Within r2SCAN+rVV10, BaPbI4 [C2/m] is found to have an average Bader charge of Ba of 1.49 e, an average Bader charge of Pb of 1.02 e and an average Bader charge of I of -0.63 e.
Within DFT-r2SCAN, VWRh6 [P-6m2] is found to have an average Bader charge of V of 1.29 e, an average Bader charge of W of 1.11 e and an average Bader charge of Rh of -0.40 e.
CuRu2MgY4 [R-3m] was studied in DFT-r2SCAN, where its average Bader charge of Y equals 1.42 e, its average Bader charge of Mg equals 1.08 e, its average Bader charge of Ru equals -2.78 e and its average Bader charge of Cu equals -1.20 e.
Within r2SCAN+rVV10, SnCs3Te3 [C2/c] is found to have an average Bader charge of Cs of 0.77 e, an average Bader charge of Sn of 0.60 e and an average Bader charge of Te of -0.97 e.
Within r2SCAN+rVV10, C6H8N2O [P2_1/c] is found to have an average Bader charge of C of 0.50 e, an average Bader charge of H of 0.11 e, an average Bader charge of O of -1.25 e and an average Bader charge of N of -1.33 e.
BiZn5La6 [Cmmm] was studied in DFT-r2SCAN, where its average Bader charge of La equals 1.16 e, its average Bader charge of Zn equals -1.09 e and its average Bader charge of Bi equals -1.51 e.
Within DFT-r2SCAN, ZnAlPS [R3m] is found to have an average Bader charge of Zn of 0.88 e, an average Bader charge of Al of 2.23 e, an average Bader charge of P of -1.91 e and an average Bader charge of S of -1.19 e.
Within r2SCAN+rVV10, NpCaNa2Se4 [P2/m] is found to have an average Bader charge of Na of 0.86 e, an average Bader charge of Ca of 1.49 e, an average Bader charge of Np of 1.92 e and an average Bader charge of Se of -1.28 e.
V4CrSi3 [I4/mcm] was studied in DFT-r2SCAN, where its average Bader charge of V equals 0.81 e, its average Bader charge of Cr equals 0.33 e and its average Bader charge of Si equals -1.19 e.
Within DFT-r2SCAN, Pd2O2F3 [C2/c] is found to have an average Bader charge of Pd of 1.59 e, an average Bader charge of O of -0.73 e and an average Bader charge of F of -0.57 e.
NbRuRhO6 [P-31c] was studied in DFT-r2SCAN, where its average Bader charge of Rh equals 1.36 e, its average Bader charge of Ru equals 1.98 e, its average Bader charge of Nb equals 2.78 e and its average Bader charge of O equals -1.02 e.
K3FrS2 [Pmc2_1] was studied in r2SCAN+rVV10, where its average Bader charge of Fr equals 0.73 e, its average Bader charge of K equals 0.78 e and its average Bader charge of S equals -1.53 e.
Within DFT-r2SCAN, RuNi3La2P4 [P-4m2] is found to have an average Bader charge of La of 1.55 e, an average Bader charge of Ni of -0.04 e, an average Bader charge of Ru of -0.23 e and an average Bader charge of P of -0.69 e.
Pd3Sc2Si4 [Cmce] was studied in DFT-r2SCAN, where its average Bader charge of Sc equals 1.55 e, its average Bader charge of Pd equals -1.02 e and its average Bader charge of Si equals -0.01 e.
Within DFT-r2SCAN, Pd2RuY5 [Pbam] is found to have an average Bader charge of Y of 1.44 e, an average Bader charge of Ru of -2.78 e and an average Bader charge of Pd of -2.21 e.
Au2Cu13 [P-1] was studied in DFT-r2SCAN, where its average Bader charge of Cu equals 0.08 e and its average Bader charge of Au equals -0.54 e.
Ni3ZnB4O10 [P1] was studied in r2SCAN+U, where its average Bader charge of Zn equals 1.42 e, its average Bader charge of Ni equals 1.39 e, its average Bader charge of B equals 2.42 e and its average Bader charge of O equals -1.53 e.
Within DFT-r2SCAN, BiPd4BaAs2 [P4/mmm] is found to have an average Bader charge of Ba of 1.38 e, an average Bader charge of Pd of -0.28 e, an average Bader charge of Bi of 0.53 e and an average Bader charge of As of -0.40 e.
Within DFT-r2SCAN, In4IrRh3 [P4/mmm] is found to have an average Bader charge of Rh of -0.68 e, an average Bader charge of Ir of -0.93 e and an average Bader charge of In of 0.75 e.
Within DFT-r2SCAN, CuPdGe [C2/m] is found to have an average Bader charge of Pd of -0.31 e, an average Bader charge of Cu of 0.04 e and an average Bader charge of Ge of 0.27 e.
Within r2SCAN+rVV10, C18H16FN [P-1] is found to have an average Bader charge of C of 0.05 e, an average Bader charge of H of 0.06 e, an average Bader charge of N of -1.21 e and an average Bader charge of F of -0.70 e.
Within r2SCAN+rVV10, InMnLaSe3 [Pnma] is found to have an average Bader charge of La of 1.84 e, an average Bader charge of Mn of 1.05 e, an average Bader charge of In of 0.62 e and an average Bader charge of Se of -1.17 e.
PdCa2Sb2 [C2/m] was studied in r2SCAN+rVV10, where its average Bader charge of Ca equals 1.39 e, its average Bader charge of Pd equals -0.84 e and its average Bader charge of Sb equals -0.97 e.
TiAl2I4Br4 [C2/m] was studied in r2SCAN+U+rVV10, where its average Bader charge of Al equals 2.28 e, its average Bader charge of Ti equals 1.40 e, its average Bader charge of I equals -0.70 e and its average Bader charge of Br equals -0.79 e.
Within r2SCAN+U, Re2CuBa4O12 [C2/m] is found to have an average Bader charge of Ba of 1.63 e, an average Bader charge of Cu of 1.27 e, an average Bader charge of Re of 3.06 e and an average Bader charge of O of -1.16 e.
LaAu4As [F-43m] was studied in DFT-r2SCAN, where its average Bader charge of La equals 1.78 e, its average Bader charge of Au equals -0.32 e and its average Bader charge of As equals -0.52 e.
Within r2SCAN+rVV10, C3H5N5O3Zn [Cc] is found to have an average Bader charge of Zn of 1.24 e, an average Bader charge of C of 1.96 e, an average Bader charge of O of -1.28 e, an average Bader charge of N of -1.13 e and an average Bader charge of H of 0.48 e.
Within DFT-r2SCAN, Mo2Ti4Ge3C3 [C2/c] is found to have an average Bader charge of Ti of 1.53 e, an average Bader charge of Mo of 0.93 e, an average Bader charge of Ge of -0.85 e and an average Bader charge of C of -1.81 e.
Within DFT-r2SCAN, Zn2NiSc3 [P4/mmm] is found to have an average Bader charge of Sc of 1.46 e, an average Bader charge of Ni of -1.68 e and an average Bader charge of Zn of -1.35 e.
AuTi4C2Sb [P-6m2] was studied in DFT-r2SCAN, where its average Bader charge of Ti equals 1.55 e, its average Bader charge of Au equals -1.15 e, its average Bader charge of C equals -2.08 e and its average Bader charge of Sb equals -0.89 e.
Within DFT-r2SCAN, In8Au3La3 [C2/m] is found to have an average Bader charge of La of 1.45 e, an average Bader charge of Au of -1.18 e and an average Bader charge of In of -0.10 e.
Within r2SCAN+rVV10, C15H15NO4 [P-1] is found to have an average Bader charge of C of 0.30 e, an average Bader charge of H of 0.10 e, an average Bader charge of O of -1.18 e and an average Bader charge of N of -1.31 e.